Simulation summary

| compound | symmetry | system | experiment | method | remark | result |
|---|---|---|---|---|---|---|
| Si$_{2}$CGe | I$\bar{4}$2d | (100) in-plane biaxial strain of +0.75% | - | PET-OMat-S (machine-learned potential) | - | lowest zone-center optical phonon frequency (negative if imaginary) 148.3 cm^-1 |
| HfWN2 | P-6m2 | - | - | PBEsol | - | lowest zone-center optical phonon frequency (negative if imaginary) 98.01 cm^-1 |
| ordered Si$_{0.5}$Ge$_{0.5}$ | Imm2 | - | - | SevenNet-0 (machine-learned potential) | - | lowest zone-center optical phonon frequency (negative if imaginary) 69.97 cm^-1 |
| ordered In$_{0.375}$Al$_{0.625}$Sb | Cm | - | - | PET-OMat-S (machine-learned potential) | - | lowest zone-center optical phonon frequency (negative if imaginary) 30.84 cm^-1 |
| Al5GaN6 | P31m | -3% uniaxial strain along [0001] | - | PBEsol | - | lowest zone-center optical phonon frequency (negative if imaginary) 207.4 cm^-1; average ε$_{∞}$ 4.709; mean long-wavelength refractive index 2.170; birefringence Δn (n$_{e}$ − n$_{o}$) 0.039 |
| ordered In$_{0.5}$Ga$_{0.5}$N | P3m1 | +2.4% axial strain in the [0001] direction | - | PBEsol | - | lowest zone-center optical phonon frequency (negative if imaginary) 105.6 cm^-1 |
| ordered Ti$_{0.5}$Hf$_{0.5}$O$_{2}$ | Cmmm | - | Ti0.5Hf0.5O2 (orthorhombic, Pbcn): refractive index = 2.2 (film, at 550 nm, annealed, XPS Hf:Ti 0.38:0.62) | PBEsol | - | lowest zone-center optical phonon frequency (negative if imaginary) -157.5 cm^-1; average ε$_{∞}$ 6.222; mean long-wavelength refractive index 2.494 |
| L10 AuCu | P4/mmm | +2% biaxial strain parallel to (001), zero out-of-plane strain | - | EAM (force field) | doubtful: it relaxed to a cell whose proportions differ from the given one's by over 8% | lowest zone-center optical phonon frequency (negative if imaginary) 131.3 cm^-1 |
| α-cesium perrhenate | - | - | - | PBEsol | - | lowest zone-center optical phonon frequency (negative if imaginary) -57.43 cm^-1; average ε$_{∞}$ 2.665; mean long-wavelength refractive index 1.633; birefringence Δn (n$_{e}$ − n$_{o}$) -0.005 |
| Ta$_{2}$NbN$_{3}$ | P$\bar{6}$ | - | - | PBEsol | - | lowest zone-center optical phonon frequency (negative if imaginary) 149.6 cm^-1 |
| TaN (tantalum mononitride) | P6$_{3}$/mmc | (0001) in-plane biaxial strain of -1.5% | - | PBEsol | - | lowest zone-center optical phonon frequency (negative if imaginary) 153.1 cm^-1 |
| CoCuAl$_{2}$ | Pmc2$_{1}$ | - | - | PET-OMat-S (machine-learned potential) | - | lowest zone-center optical phonon frequency (negative if imaginary) 82.82 cm^-1 |
| α-caesium lead iodide | Pm$\bar{3}$m | - | - | LDA | - | lowest zone-center optical phonon frequency (negative if imaginary) -28.41 cm^-1 |
| Cd$_{3}$S$_{2}$Se | I$\bar{4}$m2 | - | - | PBE+D4+U | - | lowest zone-center optical phonon frequency (negative if imaginary) 38.39 cm^-1 |
| YSc$_{2}$N$_{3}$ | P$\bar{3}$m1 | - | - | PBE | - | lowest zone-center optical phonon frequency (negative if imaginary) 143.7 cm^-1 |
| BaCaO2 | R-3m | - | - | MACE-MPA-0 (machine-learned potential) | - | lowest zone-center optical phonon frequency (negative if imaginary) -186.9 cm^-1 |
| BaCd2Sb2 | P-3m1 | - | - | vdW-DF | - | lowest zone-center optical phonon frequency (negative if imaginary) 41.17 cm^-1 |
| W$_{6}$ZnSiTe$_{6}$ | P$\bar{6}$ | - | - | PET-OMAD-S (machine-learned potential) | - | lowest zone-center optical phonon frequency (negative if imaginary) -120.1 cm^-1 |
| NaTlGeF$_{6}$ | F$\bar{4}$3m | - | - | PET-MAD-S 1.6 (machine-learned potential) | - | lowest zone-center optical phonon frequency (negative if imaginary) 73.90 cm^-1 |
| ordered YIn$_{0.5}$Ga$_{0.5}$Se$_{3}$ | P$\bar{6}$m2 | - | - | MACE-MPA-0+D3(BJ) (machine-learned potential) | - | lowest zone-center optical phonon frequency (negative if imaginary) -85.54 cm^-1 |
| ordered HgSe$_{0.5}$Te$_{0.5}$ | P$\bar{4}$m2 | -4.5% axial strain in the [001] direction | - | LDA | - | lowest zone-center optical phonon frequency (negative if imaginary) 15.43 cm^-1 |
| LaLuO3 | P3m1 | - | - | MACE-MPA-0+D3(BJ) (machine-learned potential) | - | lowest zone-center optical phonon frequency (negative if imaginary) 85.68 cm^-1 |
| ordered Sn$_{0.0625}$Si$_{0.4375}$Ge$_{0.5}$ | P$\bar{4}$m2 | - | - | PW91 | - | lowest zone-center optical phonon frequency (negative if imaginary) 43.58 cm^-1 |
| ordered Ge$_{0.25}$Si$_{0.75}$ | P3m1 | +2% biaxial strain parallel to (10$\bar{1}$0), zero out-of-plane strain | - | LDA | - | lowest zone-center optical phonon frequency (negative if imaginary) 92.60 cm^-1 |
| SnSi3 | Fmm2 | - | - | GFN1-xTB (tight binding) | - | lowest zone-center optical phonon frequency (negative if imaginary) 73.64 cm^-1 |
| PbCaSn$_{2}$O$_{6}$ | P4/mmm | - | - | LDA | - | lowest zone-center optical phonon frequency (negative if imaginary) -141.5 cm^-1 |
| FePtPdNi | Cmmm | - | - | PET-OMat-S (machine-learned potential) | - | lowest zone-center optical phonon frequency (negative if imaginary) 64.84 cm^-1 |
| ordered Mg$_{0.75}$Zn$_{0.25}$O | R$\bar{3}$m | -0.5% axial strain in the [11$\bar{2}$0] direction | - | rigid-ion Morse (force field) | - | lowest zone-center optical phonon frequency (negative if imaginary) 131.0 cm^-1 |
| chalcopyrite cadmium silicon arsenide | I$\bar{4}$2d | - | - | PBEsol | - | lowest zone-center optical phonon frequency (negative if imaginary) 44.87 cm^-1 |
| WSTe | P-3m1 | - | - | PBE+D3(BJ) | - | lowest zone-center optical phonon frequency (negative if imaginary) 27.88 cm^-1 |
| BSb (boron antimonide) | - | two-dimensional structure | - | MACE-MPA-0+D3(BJ) (machine-learned potential) | - | lowest zone-center optical phonon frequency (negative if imaginary) 258.9 cm^-1 |
| MgCu2-type BaPd$_{2}$ | - | - | - | PBEsol | - | lowest zone-center optical phonon frequency (negative if imaginary) 86.85 cm^-1 |